4H-silicon carbide, Ti–S defect pair (Ti_Si–S_C), minimum-energy configuration at every charge state / HSE (remark: not checked against measurements) / V_rel (q = 0): 15.4 Å^3 / strain derivative of the formation energy in charge state 0 under tensile biaxial strain in the (001) plane: -497 meV/% / ∂E_form/∂ε for [100] uniaxial loading with free lateral relaxation, tensile strain positive, charge 0: -196 meV/%